Computed values

We ran DFT-r2SCAN on $\mathrm{Ir_{i}}$ in wurtzite gallium mononitride in No. 186 (charge -1, atom: Ir with 3 N at 2.10 to 2.49 Å and 5 Ga at 2.19 to 2.54 Å, part of the defect) and found that its QTAIM atomic charge of Ir in the ground state is -0.48 e.
We ran r2SCAN on HSE06 geometries on a nearest-neighbor $\mathrm{Lu_{Hf}}$–$\mathrm{Zr_{Hf}}$ pair in monoclinic hafnium(IV) oxide in No. 14 (charge +1, spin 1, about C1 symmetry, nucleus: Zr with 7 O at 2.07 to 2.18 Å, part of the defect, 3.69 Å from the atom with the most spin) (remark: the isotropic part is numerically unsure by about 3 MHz; the isotropic part lacks core polarization; in a test radical the isotropic part was over 25% off the all-electron value) and found that its isotropic component of the ⁹¹Zr hyperfine tensor is 5.47 MHz.
When a C atom (in C4H10Ga; bonded to 3 H and C; one of 2 alike) of the adsorbed product of the step O-H* + GaEt3 → O-GaEt2* + C2H6 on hydroxylated α-Al2O3(0001), with 15.3 bridging OH per nm² (coverage 0.73 per nm²) is calculated with r2SCAN+rVV10 (remark: the product may have lower forms), the bond distance R(C–H) is 1.09 Å.
We ran DFT-r2SCAN on a free-standing 0.71 nm thick (001) film of TiSi2 in Cmcm (4 atomic layers) (remark: not checked against measurements) and found that its energy per atom relative to the bulk crystal at 0 K is 0.426 eV atom⁻¹ and its excess energy normalized by the nominal surface area at 0 K is 1.72 J/m2.
We ran DFT-r2SCAN on an extra Rh atom in amorphous SiO2 of low density (charge +1, mean over cells) (remark: the glass is a bond-switching model) and found that its atoms-in-molecules charge of Rh in the pre-migration state is 0.72 e, its initial-state total magnetic moment for migration is 2 Bohr magnetons, its distance from Rh to its nearest atom at the start of migration is 2.33 Å and its E$_{strain}$ of the glass (initial state of migration) is 0.43 eV.
When an In atom (neighbours O at 2.03, 2.19, 2.32, 2.34 and 2.37 Å; nearest metal Ga at 3.19 Å; 1.83 Å from the defect) at an O vacancy (charge +1; the missing O was bonded to 1 In and 2 Ga; nearest metals Ga at 1.6 Å, In at 1.8 Å, Ga at 2.6 Å, Ga at 3.3 Å and In at 3.4 Å) in amorphous ternary oxide containing indium and gallium in a mole ratio of 1 to 2 is calculated with HSE06 on r2SCAN geometries (remark: a learned potential made the glass; this form is never the stable one in HSE06), the s-channel spin population in the atom's projector augmented-wave sphere is 0.045 electrons, the n$_p$↑ − n$_p$↓ within the atomic PAW sphere is 0.047 electrons and the on-site d spin population (PAW sphere) is 0.012 electrons.
When a nearest-neighbor $\mathrm{Si_{N}}$–$\mathrm{Si_{N}}$ pair in beta-trisilicon tetranitride in No. 176 (ground-state configuration in each charge state) is calculated with DFT-HSE06 (remark: the pair may not be bound; not checked against measurements), the defect level E(+2/0) − E$_v$, hydrostatic strain with ΔV/V₀ = -1.5% is 1.195 eV, the defect level E(+2/0) − E$_v$, hydrostatic strain with ΔV/V₀ = +1.5% is 1.202 eV, the thermodynamic transition level ε(+2/0) relative to the valence band maximum under -2% biaxial strain in the (001) plane is 1.043 eV, the thermodynamic transition level ε(+2/0) relative to the valence band maximum under +2% biaxial strain in the (001) plane is 1.366 eV, the defect level E(+2/0) − E$_v$ in the most stable orientation, uniaxially stressed along [100] to -1% strain is 1.175 eV and the defect level E(+2/0) − E$_v$ in the most stable orientation, uniaxially stressed along [100] to +1% strain is 1.222 eV.
We ran DFT-HSE06 on a nearest-neighbor $\mathrm{N_{As}}$–$\mathrm{Va_{As}}$ pair in zinc-blende gallium monoarsenide in No. 216 (M$_{tot}$ = 1 μ_B at q = 0, M$_{tot}$ = 0 μ_B at q = -1, metastable state at q = 0) (remark: one charge is never the lowest (negative U); one vibration describes it poorly; such barriers missed their lab check, and real ones can be far lower) and found that its classical electron capture barrier at charge 0 from the configuration coordinate diagram is 0.02 eV.
We ran DFT-r2SCAN on a Zn atom (bonded to 4 O; 3.63 Å from the defect) at an O vacancy holding one H (charge +1; as H on metal; the missing O was bonded to 1 In and 2 Zn; nearest metals Zn at 1.7 Å, Zn at 1.9 Å, In at 2.2 Å, Zn at 3.3 Å and Zn at 3.5 Å) in amorphous ternary oxide containing indium and zinc in a mole ratio of 1 to 1 (remark: not checked against measurements; a learned potential made the glass; without the cell's charged background, about 0.2 eV higher per unit of positive charge; with the core hole its sign may differ) and found that its Zn 1s binding energy shift without final-state effects, relative to the Zn average in the defect-free film is 0.01 eV and its initial-state ΔBE(Zn 1s) vs. the same atom without the defect is -0.03 eV.
When a Ga atom (bonded to 4 O; 3.99 Å from the defect) at interstitial H (charge -1; as H on metal; nearest metals In at 1.8 Å, In at 2.0 Å, Ga at 3.1 Å, Ga at 3.5 Å and Ga at 3.7 Å) in amorphous ternary oxide containing indium and gallium in a mole ratio of 1 to 1 is calculated with DFT-r2SCAN (remark: such values missed their lab check; a learned potential made the glass; usually not the lowest form at this charge; the sign means little, as η is near 1), the NQCC C_Q for Ga-71 is 10.4 MHz and the EFG tensor asymmetry is 0.92.
When a polar orthorhombic Hf$_{0.5}$Zr$_{0.5}$O$_2$(111) thin film (space group Pca2_1) with rhodium (111) top and bottom electrodes shorted together (6 cation planes thick, ordered alloy, fcc Rh strained to fit the film, abrupt single-domain model, polarization counted from cubic fluorite, with 1/2 O removed and 1/2 F added for each outermost cation at its top interface, polarized away from the top interface, at the interface that the polarization points away from) is calculated with r2SCAN+rVV10 (remark: not checked against measurements), the areal density of contacts between oxygen in the film and rhodium in the electrode is 4.4 per nm², the shortest O(film)–Rh(electrode) distance is 2.09 Å, the average O–Rh contact length (O in the film, Rh in the electrode) is 2.15 Å, the areal density of contacts between fluorine in the film and rhodium in the electrode is 2.2 per nm², the shortest F(film)–Rh(electrode) distance is 2.11 Å and the average F–Rh contact length (F in the film, Rh in the electrode) is 2.11 Å.
We ran HSE06 ΔSCF on r2SCAN geometries on the O atom (of those within 4 Å) whose 1s level changes most at an O vacancy holding two H (charge 0) in amorphous In-Ga-Zn oxide (In:Ga:Zn = 3:1:1) (remark: not checked against measurements; a learned potential made the glass; some sites aren't minima in HSE06; some sites include a lasting rearrangement of the glass) and found that its mean O 1s core-level binding-energy shift over 8 sites (relative to the O mean in the defect-free film) is 0.00 eV, its O 1s BE shift vs. the defect-free film's O mean (lowest of 8 sites) is -0.59 eV, its O 1s chemical shift with respect to the average O 1s binding energy in the defect-free film, highest of 8 sites is 0.85 eV and its 1σ width of the O 1s core-level shift (CLS) distribution for 8 sites is 0.57 eV.
We ran ωB97M-V//r2SCAN+rVV10 on the ligand transfer F* + Zn(C2H5)2 → C2H5* + ZnF(C2H5), which hands C2H5 to a top Al atom (originally bonded to 4 F and 2 O) on amorphous AlOF (1.39 nm² cell) (remark: r2SCAN+rVV10 missed its lab check on barriers; one site of one small amorphous model; the starting site has a lower form) and found that its activation energy from the adsorbed state is 0.91 eV, its transition state energy with respect to the separated reactants is 0.13 eV and its E$_{TS}$ − E$_{products}$(ads) is 0.24 eV.
When CH$_3$CCH$_3$ on Al/Cu-terminated η2-CuAl(001) (axis setting b < c < a) is calculated with rev-vdW-DF2 (remark: this method missed its lab check), the formation energy referenced to gas-phase CH$_4$ and H$_2$ is 2.07 eV.
We ran LAK on r2SCAN geometries on an O atom (bonded to 3 Ga at 1.84 to 2.03 Å) (the lower in coupling of 2 such) in amorphous ternary oxide containing indium and gallium in a mole ratio of 1 to 5 (no defects, quench #3) (remark: such values missed their lab check; a learned potential made the glass) and found that its electric quadrupole coupling constant C_Q of the O-17 nucleus is 4.35 MHz.
We ran transition-state theory on r2SCAN+rVV10 on a single C atom adsorbed on Al(110) (remark: this method missed its lab check on barriers; the prefactor is assumed, and may be tenfold off) and found that its single-path hopping rate in the most favorable direction at 25 °C is 800 s⁻¹, its single-path hopping rate in the most favorable direction at 100 °C is 98000 s⁻¹, its single-path hopping rate in the most favorable direction at 250 °C is 2.5e+07 s⁻¹ and its single-path hopping rate in the most favorable direction at 400 °C is 5.8e+08 s⁻¹.
We ran r2SCAN+rVV10 on Ti-substituted Hf$_{0.5}$Zr$_{0.5}$O$_2$ (monoclinic, P21/c) with a Ti cation fraction of 12.5% (in-plane cell vectors of the polar phase's (001) plane scaled by -2% biaxial strain, own orientation of lowest energy, one special quasi-random Hf$_{14}$Zr$_{14}$Ti$_4$O$_{64}$ cell) and found that its effective coordination of O atoms is 3.4 and its mean bond length at O sites is 2.097 Å.
We ran ωB97X-D3(BJ) on the transition state of the gas-phase protolysis Si(CH3)3(N(CH3)2) + HBr → SiBr(CH3)3 + HN(CH3)2 (singlet pathway, elementary step 2 of 2) and found that its r(H–N) for the bond made in the reaction is 1.02 Å and its Mayer bond index of the H-N bond that the reaction creates is 0.91.
We ran DFT-HSE06 on interstitial O near the interface of amorphous HfO2 on amorphous InGaZn4O7 (4.0 Å into the amorphous InGaZn4O7 from interface 2, bonded to 1 O at charge +2, bonded to 4 Zn at charge -2) (remark: one site in one model; this method missed its lab check) and found that its isotropic O-17 hyperfine coupling constant of the atom with the largest spin density, charge state -1 is -43.8 MHz.
When an ordered alloy formed by replacing 1 out of every 8 P atoms with Si in indium monophosphide (InP) in No. 216 (neutral In$_8$P$_7$Si supercell, space group F$\bar{4}$3m, uniaxial tension along [111], all other stress components relaxed) is calculated with DFT-r2SCAN, the transverse strain along [1$\bar{1}$0] at 1% tensile strain is -0.3 %, the transverse strain along [1$\bar{1}$0] at 2.5% tensile strain is -0.7 %, the transverse strain along [1$\bar{1}$0] at 5% tensile strain is -1.3 %, the transverse strain along [1$\bar{1}$0] at 7.5% tensile strain is -1.8 %, the transverse strain along [1$\bar{1}$0] at 10% tensile strain is -2.2 % and the transverse strain along [1$\bar{1}$0] at 12.5% tensile strain is -2.4 %.
We ran HSE06-D3(BJ)//r2SCAN+rVV10 on the reaction Ga(HCOO)* + F* + HCOOH(g) → Ga(HCOO)2* + HF(g) at a top Ga atom (originally bonded to 6 F) on sixfold-coordinated site on GaF$_3$(01$\bar{1}$2) (lateral cell area of 2.01 nm²) (remark: not checked against measurements; a state may be metastable) and found that its reaction energy of the ligand's uptake is -0.33 eV.
When an O atom (bonded to 2 In and 2 Ga; 3.58 Å from the defect) at an O vacancy holding two H (charge +2; as one H on metal and a hydroxyl; the missing O was bonded to 4 In; nearest metals In at 2.1 Å, In at 2.2 Å, In at 2.5 Å, In at 2.6 Å and Ga at 3.6 Å) in amorphous In-Ga oxide (In:Ga = 2:1) is calculated with DFT-r2SCAN (remark: such values missed their lab check; a learned potential made the glass), the electric quadrupole coupling constant C_Q of the O-17 nucleus is -3.08 MHz and the EFG tensor asymmetry is 0.74.
We ran r2SCAN+rVV10 on a 6-atom Nb cluster on TiN(111) terminated by a complete NH layer at the positions of the next N layer (lowest-energy structure lying parallel to the surface) (remark: an idealized termination; the flat form isn't level) and found that its smallest Nb-Nb separation within the cluster is 2.34 Å, its shortest interatomic distance to N in the surface is 2.00 Å, its Bader net charge on the supported cluster (positive = electron-deficient) is 4.05 e, its m$_s$ of the cluster (Hirshfeld, net) is 1.2 Bohr magnetons and its metal–support adhesion energy of the whole cluster, with the free cluster held in its adsorbed shape (positive if bound) is 9.78 eV.
When polar o-ZrO$_2$ co-doped on the cation sublattice with La (3.12%) and V (3.12%) (stress-free, one SQS (Zr$_{30}$LaVO$_{64}$), homogeneous switching, polar layers become spacers and spacers become polar) is calculated with HSE06 on r2SCAN+rVV10 geometries, the theoretical band gap E$_g$ (at the transition state) is 3.6 eV.
When gaseous ZnMe(tBu) (name: (tert-butyl)(methyl)zinc) is calculated with G0W0@ωB97X-D3(BJ)//ωB97X-D3(BJ) (remark: not checked against measurements), the E$_B$ of occupied level 2 (numbered from the HOMO, degenerate levels grouped) is 10.8 eV, the E$_B$ of occupied level 3 (numbered from the HOMO, degenerate levels grouped) is 11.5 eV, the E$_B$ of occupied level 4 (numbered from the HOMO, degenerate levels grouped) is 13.0 eV, the E$_B$ of occupied level 5 (numbered from the HOMO, degenerate levels grouped) is 13.3 eV, the E$_B$ of occupied level 6 (numbered from the HOMO, degenerate levels grouped) is 13.5 eV and the E$_B$ of occupied level 7 (numbered from the HOMO, degenerate levels grouped) is 14.8 eV.
We ran DFT-r2SCAN on MgZnO2 (Pmc21) with Ce on 3.12% of the Mg sites (6.6×10²⁰ cm⁻³) (ordered alloy, periodic array of neutral dopants, at the undoped r2SCAN lattice, no spin-orbit coupling) (remark: not checked against measurements) and found that its mean energy of the minority-spin Ce f level in the conduction band (above the valence band edge) is 5.19 eV, its bottom of the minority-spin Ce f level in the conduction band (above the valence band edge) is 4.53 eV, its top of the minority-spin Ce f level in the conduction band (above the valence band edge) is 6.16 eV, its filling of the minority-spin Ce f level in the conduction band is 0.0 % and its share on Ce of the minority-spin Ce f level in the conduction band is 78 %.
We ran DFT-r2SCAN on an ordered alloy formed by replacing 1 out of every 4 Al atoms with B in aluminium nitride (AlN) in No. 186 (wurtzite-type Al$_3$BN$_4$, charge-neutral Cm cell, B ordered in full (0001) layers, (10$\bar{1}$0)[$\bar{1}$2$\bar{1}$0] shear with the remaining stresses relaxed to zero) (remark: the cell distorts with no load, and only one orientation of that was followed; B has broken a bond, so the cell is no longer wurtzite) and found that its length of the most stretched Al–N bond at 0% shear strain is 1.863 Å, its length of the most stretched Al–N bond at 1.4% shear strain is 1.865 Å, its length of the most stretched Al–N bond at 3.5% shear strain is 1.869 Å, its length of the most stretched Al–N bond at 7% shear strain is 1.875 Å, its length of the most stretched Al–N bond at 10.5% shear strain is 1.882 Å and its length of the most stretched Al–N bond at 14% shear strain is 1.889 Å.
When monoclinic (P21/c) Hf0.25Zr0.75O2 with Ga on 6.25% of the cation sites and compensating vacancies on 1.56% of the O sites (stress-free, one quasi-random Zr23Hf7Ga2O63 cell) is calculated with DFT-PBEsol (remark: not checked against measurements), the theoretical band gap E$_g$ (counting any defect levels) is 3.6 eV.
When an O atom (bonded to 2 In and 2 Ga; 2.99 Å from the defect) at interstitial H (charge -1; as H on metal; nearest metals In at 1.8 Å, Zn at 2.5 Å, Ga at 2.9 Å, In at 3.1 Å and Ga at 3.1 Å) in amorphous InGaZnO$_4$ quenched at 3 K/ps is calculated with HSE06 on r2SCAN geometries (remark: such values missed their lab check; a learned potential made the glass; usually not the lowest form at this charge; includes a lasting rearrangement of the glass), the electric quadrupole coupling constant C_Q of the O-17 nucleus is 3.53 MHz.
When the aqueous Ga–P oxidation reaction between H$_2$O$_2$ and the Ga(OH)$_2$(H$_2$O)–PH$_2$ molecular cluster model of GaP (+1 explicit H2O, [etchant] = 1 M, multi-step oxidation mechanism) is calculated with DLPNO-CCSD(T)/CBS//B3LYP-D4 plus ωB97M-V/SMD solvation (remark: this method missed its lab check; includes the metal's uptake of water; the metal may hold too few waters), the ΔG of the reactant complex vs. separated reactants (25 °C) is 8.7 kJ mol⁻¹, the free energy of the Ga–O bond-forming transition state TS1 relative to the isolated reactants at 25 °C is 36.6 kJ mol⁻¹, the G$_{rel}$ of the 1st intermediate (intact bond, new metal-bound group other than H2O, T = 25 °C, referenced to separated reactants) is 25.9 kJ mol⁻¹, the free energy at 25 °C of the second activated complex (3 hydrogen transfers) relative to the sum of the individual reactant free energies is 82.9 kJ mol⁻¹, the G$_{rel}$ of intermediate 2 after coordination of a new non-water ligand to the metal and before bond cleavage (25 °C, reference: separated reactants) is 31.3 kJ mol⁻¹ and the G$_{rel}$(TS3) referenced to separated reactants, P-O bond making, Ga-P and O-O bond breaking plus H transfer, 25 °C is 85.3 kJ mol⁻¹.
We ran rev-vdW-DF2 on an adlayer of C2H5 on Al-terminated Ni2Al3(10-11) (1.21 nm² cell) and found that its work function at an adsorbate density of 0.8 nm⁻² is 3.88 eV, its average net Bader charge on each adsorbate at 0.8 nm^-2 is -0.75 e, its work function at an adsorbate density of 2.5 nm⁻² is 4.03 eV, its average net Bader charge on each adsorbate at 2.5 nm^-2 is -0.74 e, its work function at an adsorbate density of 3.3 nm⁻² is 4.05 eV and its average net Bader charge on each adsorbate at 3.3 nm^-2 is -0.74 e.
We ran LAK on r2SCAN geometries on a hydroxyl's H at an O vacancy holding two H (charge +2) in amorphous In-Zn oxide (In:Zn = 1:2) (remark: such values missed their lab check, which had only other elements; a learned potential made the glass) and found that its mean abs(C_Q) for ²H over 7 sites is 0.240 MHz, its unsigned quadrupolar coupling C_Q of the ²H nucleus, lowest value among 7 sites is 0.185 MHz, its largest absolute ²H quadrupole coupling constant C_Q among 7 sites is 0.297 MHz and its site-to-site variation in the absolute ²H quadrupole coupling constant C_Q (1σ, 7 sites) is 0.044 MHz.